Simulation summary

When [Ce(C6H4O2)2(OH)(H2O)]²⁻ in aqueous solution (roughly trigonal prismatic, doublet, ligand bound by 4 phenolic O; ligand, in any protonation state: catecholate) is calculated with B3LYP-D4/C-PCM with no outer waters, the shortest bond length from Ce to the ligand's phenolic O is 2.379 Å, the longest bond length from Ce to the ligand's phenolic O is 2.496 Å, the Ce–OH bond length is 2.320 Å and the Ce–O(water) bond distance is 2.833 Å.